Simulation summary

## non-crystalline In-Zn oxide of metal composition In:Zn = 2:1, In atom (neighbours O at 2.05, 2.16, 2.16, 2.19 and 2.25 Å; nearest metal In at 3.02 Å; 2.42 Å from the defect) at an O vacancy (charge +2; the missing O was bonded to 2 In and 2 Zn; nearest metals Zn at 2.0 Å, In at 2.2 Å, Zn at 2.3 Å, In at 2.4 Å and In at 3.6 Å)
LAK ΔSCF on r2SCAN geometries results
remark: not checked against measurements; a learned potential made the glass; includes a lasting rearrangement of the glass; without the cell's charged background, about 0.2 eV higher per unit of positive charge
In 3d core-level shift (CLS) from the mean In binding energy in the pristine film: 0.47 eV

## the aqueous cleavage of the Si-N bond of Si(OH)3-NHSiH3 (a cluster model of silicon nitride) by H3PO4, 6 further explicit waters, etchant at 1 mol/L, associative path
PBE0-D3(BJ)/SMD//B3LYP-D4 results
remark: this method missed its lab check
ΔG of the reactant complex vs. separated reactants (25 °C): 11.7 kJ mol⁻¹
Gibbs energy of activation Δ‡G for TS1 measured from the isolated reactants (formation of the Si-O bond, 25 °C): 38.4 kJ mol⁻¹
free energy ΔG of the reaction intermediate referenced to infinitely separated reactants (adduct, 25 °C): 4.5 kJ mol⁻¹
G_rel(TS2) at 25 °C (Si–N bond rupture, isolated reactants = 0): 29.9 kJ mol⁻¹
ΔGPC relative to isolated reactants (T = 25 °C): -29.7 kJ mol⁻¹

## α-Al2O3 in R-3c, Si on Al's site next to interstitial H, net spin 0 μB at charge +2 and 1 μB at charge +1
hybrid DFT (HSE06) results
remark: it has rearranged away from the named sites; one charge is never the lowest (negative U); the pair isn't bound at some charges; one vibration describes it poorly; from an extrapolated curve; such values missed their lab check
Huang–Rhys factor S for relaxation in charge state +1 from the geometry of charge state +2: 56

## clean (11-20) surface of the 4H polytype of SiC, Cl atom (in C2H6ClSi; bonded to Si, and to Si of the surface) of reacted SiMe3Cl (split into C2H6ClSi (on C and Si) and CH3 (on Si)), coverage 0.93 per nm²
HSE06 ΔSCF on r2SCAN+rVV10 geometries results
remark: not checked against measurements; other products may be lower
ΔBE(Cl 2p3/2) relative to gas-phase (CH3)3SiCl (Cl bonded to Si): 0.53 eV

## wurtzite aluminum nitride, nearest-neighbor V_N–Be_Al pair, net spin 1 μB at charge +1 and 0 μB at charge 0
DFT (r2SCAN) results
remark: such barriers missed their lab check, and real ones can be far lower
classical electron-capture energy barrier from the crossing of the configuration-coordinate curves, initial charge +1: 1.48 eV
Marcus barrier for conduction-band electron capture by the +1 charge state: 1.53 eV
hole capture barrier from Marcus theory (initial charge state 0): 0.00 eV

## amorphous In-Ga-Zn oxide (In:Ga:Zn = 1:3:6), Zn atom (neighbours O at 1.90, 1.91, 1.92 and 2.33 Å; nearest metal Zn at 2.76 Å; 2.14 Å from the defect) at an O vacancy (charge +2; the missing O was bonded to 1 Ga and 3 Zn; nearest metals Zn at 2.0 Å, Zn at 2.1 Å, Zn at 2.1 Å, Ga at 2.5 Å and Zn at 3.2 Å)
LAK on r2SCAN geometries results
remark: such values missed their lab check; a learned potential made the glass
⁶⁷Zn C_Q: 37.6 MHz
quadrupolar asymmetry: 0.21

## monoclinic hafnia, nearest-neighbor W_Hf–Lu_Hf pair, charge -1, spin 1, about C1 symmetry, nucleus: W with 7 O at 1.99 to 2.19 Å, part of the defect and with the most spin
r2SCAN on HSE06 geometries results
Voronoi spin population of the atom: 1.462 electrons

## nickel (Ni) in No. 225, freestanding 1.1-nm-thick (110)-oriented thin film, 9 atomic layers
RPBE on rescaled PBEsol geometries results
maximum magnetic moment per atomic site: 0.78 μ_B
minimum local magnetic moment (negative if antiparallel to the largest): 0.65 μ_B
sum of local magnetic moments per 9-atom cell: 6.27 μ_B

## AlH3(N(CH3)3) adsorbed on Al-terminated γ-TiAl(110) precovered with 7.3 Br per nm², 1.37 nm² cell
rev-vdW-DF2 results
remark: this method missed its lab check on clean surfaces; the surface itself rearranges; the layer rearranges into a lower form than its reference; an adsorbed state may be short-lived; it may split as it lands; the layer has a lower arrangement that the search missed; may include a further rebuilding of the surface
adsorbate binding energy (negative = attractive): -1.97 eV
coverage-induced change in adsorption energy from the clean surface (positive if weaker): -0.07 eV

## InN(0001) surface with spectator H adatoms away from the reaction site, reaction GaCH3(g) + NH2* → NH(GaH(CH3))* (insertion in a surface bond) at a surface In atom, H on three top atoms in four, a neighbouring In bears H, 1.30 nm² cell
transition-state theory on rev-vdW-DF2//r2SCAN+rVV10 results
remark: not checked against measurements; its electronic state is in doubt; the path was followed in a higher electronic state; the surface has already gained unpaired spins; the surface rearranged as it relaxed
log10 k_ads→TS (k in s⁻¹) at 400 °C: 3.6
log10 k_ads→TS (k in s⁻¹) at 550 °C: 5.5
log10 k_ads→TS (k in s⁻¹) at 700 °C: 6.8

## reaction H2* → 2 H* on Si-terminated PtSi(011) (axes b < a < c) precovered with 5.1 CH3 per nm², 1.58 nm² cell
rev-vdW-DF2 results
remark: not checked against measurements
reaction energy relative to isolated adsorbed species, without coadsorbate interactions: 0.14 eV

## hydroxylated (010) surface of β-Ga2O3 with terminal and bridging OH densities of 5.8 and 5.8 nm⁻², respectively, reaction OH* + AcOH → OAc* + H2O (surface group's replacement), 1.37 nm² cell
r2SCAN+rVV10 results
ZPE contribution to the surface reaction barrier Ea, referenced to the adsorbed reactant: -0.04 eV
ZPE correction to the apparent activation barrier, measured from the separated reactants: -0.03 eV
zero-point vibrational contribution to ΔE_ads in the pre-reaction state: 0.01 eV
change in the reaction energy on including ZPE, for separated reactants going to separated products: -0.07 eV

## pristine Rh(111), C atom (in C4CrO4; bonded to O and Cr, and to 2 Rh of the surface) of reacted Cr(CO)6 (split into C4CrO4 (on Rh) and 2 × CO (on Rh)), coverage 1.01 per nm²
PBEsol ΔSCF on r2SCAN+rVV10 geometries results
remark: its lab check passed, but had no case like this; other products may be lower
C 1s binding energy (referenced to the Fermi level, calibrated to one measured line): 285.31 eV

## gaseous Co(CH3CH(CH3)O)(tmeda)Cl, tmeda: tetramethylethylenediamine
ωB97X-D3(BJ) results
permanent electric dipole moment (μ): 7.22 D

## 3R-molybdenum disulphide, point defect Pd_i
hybrid DFT (HSE06) results
remark: a lower state may be missing; a further charge may be stable; this method missed its lab check
only stable charge state: 0.00 e

## NH2NH on Ru(0001) with 3.1 Me-amd nm⁻² preadsorbed, 1.59 nm² cell, Me-amd: N,N'-dimethylacetamidinate
rev-vdW-DF2 results
remark: this method missed its lab check on clean surfaces
formation energy referenced to gas-phase NH3 and H2: 0.94 eV

## bixbyite yttria, nearest-neighbor Si_Y–Ca_Y pair, charge 0, on the Y site with 6 O at 2.25 to 2.33 Å
DFT (r2SCAN) results
remark: such values missed their lab check
initial-state O 1s core-level binding energy shift relative to the pristine crystal for an atom 1.1 Å from the defect center: 0.37 eV
initial-state O 1s core-level shift (CLS) in binding energy vs. pristine bulk, mean over 2 atoms 2.6 Å from the defect centre: 0.80 eV
initial-state O 1s core-level binding energy shift relative to the pristine crystal for an atom 2.7 Å from the defect center: -0.23 eV
initial-state O 1s core-level binding energy shift relative to the pristine crystal for an atom 2.9 Å from the defect center: -0.31 eV
initial-state O 1s core-level binding energy shift relative to the pristine crystal for an atom 3.0 Å from the defect center: -0.19 eV
initial-state O 1s core-level binding energy shift relative to the pristine crystal for an atom 3.4 Å from the defect center: -0.53 eV

## distorted, bare (100) slab of cubic TaN, Cl atom (bonded to Si, and to Ta of the surface; one of 3 alike) of intact adsorbed SiHCl3, coverage 0.65 per nm²
PBEsol ΔSCF on r2SCAN+rVV10 geometries results
remark: not checked against measurements; the thin slab distorts; the surface is metastable, as it has a lower form; partly dissociated, with a bond stretched by over 18%; the slab is probably too thin, so it may be 0.4 eV off; at best metastable, as a reacted form is lower
Cl 2p3/2 binding energy shift relative to Cl bonded to Si in gas-phase SiHCl3 (work function of the adsorbate-free surface added): -3.78 eV

## Y-substituted polar orthorhombic Hf0.5Zr0.5O2 with Y on 12.5% of cation sites and 3.12% of the O sites vacant to compensate it, (111) film at 0% biaxial strain, one quasi-random Hf14Zr14Y4O62 cell, lowest unconstrained path found for polarization reversal in 32 formula units
r2SCAN+rVV10 results
remark: not checked against measurements
energy barrier for polarization reversal: 62.7 meV per formula unit

## In-Ga-Zn oxide (amorphous, 5:1:3 metal atomic ratio), Zn atom (bonded to 3 O and 1 H; to 4 O without the defect; 1.84 Å from the defect) at an O vacancy with one H 3.0 Å away (charge -1; as H on metal; the missing O was bonded to 1 Ga and 2 Zn; the metals nearest to the vacant site are Ga at 1.6 Å, Zn at 1.7 Å, Zn at 2.0 Å, Zn at 3.0 Å and Zn at 3.2 Å)
LAK on r2SCAN geometries results
remark: such values missed their lab check; a learned potential made the glass; it may ionize in a larger cell; metals trap two of the electrons, and in HSE06 such forms are almost never as stable as charge +1
⁶⁷Zn C_Q: 33.0 MHz

## quartz (silica) in No. 154, nearest-neighbor Li_i–C_Si pair, in its lowest form at each charge
DD-r2SCAN results
remark: not checked against measurements
trace of the relaxation volume tensor for q = +1, EF at the VBM: -28.7 Å³
relaxation volume at charge +1, Fermi level at the bottom of the conduction band: -8.1 Å³
change in formation energy per unit tensile biaxial strain in the (001) plane for charge state +1 with the Fermi level at the valence band maximum: 108 meV/%
rate of change of the formation energy with uniaxial-stress tensile strain along [100], q = +1, Fermi energy at the valence band edge, lowest value over orientations: 20 meV/%
formation energy change per unit tensile strain under [100] uniaxial stress, highest value over orientations, q = +1, EF at the valence band maximum: 60 meV/%

## adsorbed Pd 4-mer on O-modified W(110) (2×1 adlayer, θ = 1/2, threefold-coordinated sites), unreacted with the surface
DFT-PBEsol results
remark: the same calculation in r2SCAN+rVV10 missed its lab check; a larger cell may hold a lower, longer shape; rests on an intact structure that is metastable against reacting with the surface
energy difference between heaped or upright and flat-lying structures (former minus latter): 1.56 eV

## the aqueous cleavage of the Si-Si bond of SiF3-Si(OH)3 (a cluster model of silicon) by F⁻, 3 further explicit waters, etchant at 1 mol/L, associative path
LC-ωPBE-D3(BJ)/SMD//B3LYP-D4 results
remark: this method missed its lab check
Gibbs energy of activation Δ‡G for TS1 measured from the isolated reactants (formation of the Si-F bond, 25 °C): 9.2 kJ mol⁻¹
ΔG for forming the first intermediate, an adduct, from the separate reactants at 25 °C: -28.8 kJ mol⁻¹
relative Gibbs energy of TS2 (Si-O formation and H transfer, 25 °C, separated reactants = 0): 38.2 kJ mol⁻¹
Gibbs free energy of the second intermediate (adduct) relative to the separated reactants at 25 °C: 35.9 kJ mol⁻¹
Gibbs energy of the third transition state relative to the separated reactants, Si-Si breaks, 25 °C: 87.0 kJ mol⁻¹
INT3 free energy at 25 °C referenced to infinitely separated reactants (after bond scission, with a new group on the reaction center): 61.9 kJ mol⁻¹

## (Sr, Ta):ZrO2, antipolar orthorhombic Pbca, Sr/(all cations) = 6.25%, Ta/(all cations) = 12.5%, stress-free, one quasi-random Zr26Ta4Sr2O64 cell
DFT (r2SCAN) results
remark: not checked against measurements
calculated E_gap (counting any defect levels): 3.52 eV

## As vacancy close to the GaAs(110)/HfO2 interface, 0.9 Å into the GaAs from interface 1, the upper (110) face of GaAs against HfO2, at a site bonded to 3 Ga + 1 Hf
hybrid DFT (HSE06) results
remark: one site in one model; includes a wider rearrangement of the stack; not converged with the cell's size; this method missed its lab check
defect effective U parameter centered on charge state +2: -1.23 eV
defect effective U parameter centered on charge state +1: 1.77 eV
defect effective U parameter centered on charge state 0: -0.31 eV

## a-InGaZnO4 with 6.9 surface OH sites per nm², band of the bend of OH bonded to Ga and In (one mode per cell) at the reacting site before the step O-H* + SiH3(NiPr2) → O-SiH3* + HNiPr2, 1.2 nm² cell
rev-vdW-DF2 results
remark: not checked against measurements; one small patch, and a learned potential made the glass
out-of-plane IR intensity per cell: 5.9 km/mol

## amorphous Ga-Zn oxide (Ga:Zn = 1:1), Zn atom (bonded to 4 O; 3.84 Å from the defect) at an O vacancy (charge +2; the missing O was bonded to 3 Ga; nearest metals Ga at 1.8 Å, Ga at 1.8 Å, Ga at 2.3 Å, Zn at 3.3 Å and Zn at 3.4 Å)
LAK on r2SCAN geometries results
remark: such values missed their lab check; a learned potential made the glass; includes a lasting rearrangement of the glass
⁶⁷Zn C_Q: 30.1 MHz

## YAl3N4 in Cm, Ag on Al's site, an ordered alloy, on the 2a site with 4 N neighbours at a mean 1.96 Å, in the growth that favours it most, with chemical potentials relative to the elements of 0 eV for Ag and -2.23 eV for Al
r2SCAN with HSE06 band edges results
remark: the host itself is unstable; the chemical potentials are unsure; an unsure finite-size correction; not checked against measurements
formation energy (charge +4, Fermi level at VBM): 2.00 eV
formation energy (charge +3, Fermi level at VBM): 2.24 eV

## vapor-phase conversion of AlH2Cl and SiH4 into AlH3 and SiH3Cl by exchange of ligands
transition-state theory with Eckart tunneling on r2SCAN-D4//ωB97X-D3(BJ) results
remark: not checked against measurements
base-10 logarithm of the limiting high-pressure rate constant k∞ in cm³ molecule⁻¹ s⁻¹ at 100 °C: -22.6
base-10 logarithm of the limiting high-pressure rate constant k∞ in cm³ molecule⁻¹ s⁻¹ at 200 °C: -20.5
base-10 logarithm of the limiting high-pressure rate constant k∞ in cm³ molecule⁻¹ s⁻¹ at 300 °C: -19.0
base-10 logarithm of the limiting high-pressure rate constant k∞ in cm³ molecule⁻¹ s⁻¹ at 400 °C: -18.0

## 1.3×10²¹ cm⁻³ V-doped SiC (polytype 4H, P63mc, C-site dopant fraction 2.78%), periodic array of neutral dopants, site beside 4 Si (hexagonal), at the undoped r2SCAN lattice, site symmetry m, no spin-orbit coupling
DFT (r2SCAN) results
remark: not checked against measurements; another form is close in energy, and other methods may prefer it
calculated centre of the lowest majority-spin V d defect level in the gap relative to the valence-band edge: 0.46 eV
calculated bottom of the lowest majority-spin V d level in the gap (above the valence band edge): 0.26 eV
calculated top of the lowest V d in-gap level, majority spin, above the VBM: 0.65 eV
occupation of the lowest V d gap level in the majority-spin channel: 100 %
share on V of the lowest majority-spin V d level in the gap: 48 %

## tetragonal Hf0.25Zr0.75O2:Ti (P42/nmc, Ti at 6.25% of cations), stress-free, one quasi-random Zr23Hf7Ti2O64 cell
hybrid DFT (HSE06) results
remark: not checked against measurements; the cell is held, and may deform if free
average high-frequency dielectric constant ε∞: 4.70

## non-crystalline In-Ga oxide of metal composition In:Ga = 3:1, O atom (neighbours Ga at 1.87 Å (which has 4 O), Ga at 1.92 Å (4 O), In at 2.33 Å (6 O), In at 2.34 Å (5 O); 2.58 Å from the defect) at an O vacancy (charge +2; the missing O was bonded to 2 In and 2 Ga; nearest metals Ga at 2.2 Å, Ga at 2.3 Å, In at 2.3 Å, In at 2.4 Å and Ga at 3.6 Å)
DFT (r2SCAN) results
remark: not checked against measurements; a learned potential made the glass; without the cell's charged background, about 0.2 eV higher per unit of positive charge; with the core hole its sign may differ
O 1s binding energy shift in the initial-state approximation, relative to the O mean in the pristine film: 0.82 eV
ΔEB(O 1s, initial state) with respect to the same site in the defect-free cell: 0.76 eV